Computed values

According to r²SCAN with HSE06's shift, glassy germanium-antimony-tellurium (21 at.% Ge, 18 at.% Sb and 61 at.% Te) (remark: a learned potential made the glass) has a n at 1550 nm of 4.890.
At the r²SCAN+rVV10 level, glassy gallium-germanium-antimony-tellurium (6 at.% Ga, 13 at.% Ge, 28 at.% Sb and 53 at.% Te) (remark: a learned potential made the glass; its conductivities tend to be high) shows a Cahill–Pohl κ_min at 300 K of 0.27 W/(m·K), a Cahill-Pohl minimum thermal conductivity at high temperature of 0.27 W/(m·K), a longitudinal acoustic (LA) sound velocity vLA of 2.42 km/s and a transverse sound velocity of 1.33 km/s.
According to r²SCAN+rVV10, glassy germanium-antimony-tellurium-selenium (24 at.% Ge, 43 at.% Sb, 7 at.% Te and 26 at.% Se) (remark: a learned potential made the glass) has a specific mass of 5.55 g/cm3.
According to HSE, a Sn atom occupying an Al site in glassy AlN (remark: this method failed its lab check in oxides; a learned potential made the glass) has a site-to-site spread (1σ) of the (+1/0) transition level above the valence band maximum of 0.40 eV, a site-to-site spread (1σ) of the (0/-1) transition level above the valence band maximum of 0.70 eV and a site-to-site spread (1σ) of the (+1/-1) transition level above the valence band maximum of 0.53 eV.